Crystal	Space group	Case	Theory	Remark	Result
Ru4FeAl5	P4/mmm	(110) surface, 4.2 Å film	r2SCAN	doubtful	surface energy 2.35 J/m^2
SnGeS2Se2	Cm	sheet, 4 layers	TM	doubtful: the gap is so narrow that the bands may be crossed or inverted	calculated bandgap energy 0.04 eV
Ca6PdBi2(10-10) slab	P-62m	7.2 Å thick layer	r²SCAN+SOC	-	near-Fermi-level density of states (DOS, window half-width ≈ 0.2 eV) 0.513 states/eV per atom
PtPd3Ga4	R3	substitutional indium impurity at the palladium site, 1 out of 12	PBEsol	doubtful	substitution energy E_sub 1.83 eV
NbRhCo4	F-43m	neutral niobium antisite on the cobalt site, 24 atoms per supercell	r2SCAN	-	average outward displacement of the defect's nearest neighbors 0.063 Å; maximum change in position of a host atom 0.105 Å
Y2CI2	R-3m	neutral yttrium-site vacancy, 35 atoms per supercell	rVV10	doubtful: the moment doesn't fit the electron count, so bands are partly filled on this k-mesh	total magnetic moment per cell 2 μ_B; maximum site-projected spin moment 0.398 μ_B
Ga6TeSe2S3	P3m1	-	PET-OMat-S+D3(BJ) (machine-learned potential)	-	formation energy -0.56 eV atom⁻¹
TiHfTaSe6	P3m1	neutral Se vacancy (site 3 of 6), 36-atom cell	TM	-	near-Fermi-level density of states (DOS, window half-width ≈ 0.4 eV) 0.486 states/eV per atom
Y2Au2Sn	P4_2/mnm	-	PBEsol	-	near-Fermi-level density of states (DOS, window half-width ≈ 0.4 eV) 0.464 states/eV per atom
MgYSc2Cu4	R-3m	neutral B interstitial, 32-atom cell, from the pure elements	PET-MAD-S 1.6 (machine-learned potential)	-	defect formation energy 0.51 eV
SnSiTe3	C2/m	-	TASK	doubtful: the gap is so narrow that the bands may be crossed or inverted	calculated bandgap energy 0.11 eV
BaPdIn	P213	-	TM	-	near-Fermi-level density of states (DOS, window half-width ≈ 0.4 eV) 0.670 states/eV per atom
Sr5Tl3	Fmmm	neutral thallium-site vacancy (10-fold site), 32 atoms per supercell	PBEsol	-	near-Fermi-level density of states (DOS, window half-width ≈ 0.4 eV) 1.112 states/eV per atom
CsScCdBr6	P312	substitutional sulfur impurity at the bromine site, 1 out of 18	HISS	-	calculated energy gap between occupied and unoccupied states 2.555 eV; total magnetic moment per cell 1 μ_B; maximum site-projected spin moment 0.724 μ_B
CaThI6	C2/m	-	rVV10	-	cell volume per atom 43.9 A^3/atom
Ni6SnTeSe	I4mm	-	r2SCAN	-	near-Fermi-level density of states (DOS, window half-width ≈ 0.2 eV) 0.638 states/eV per atom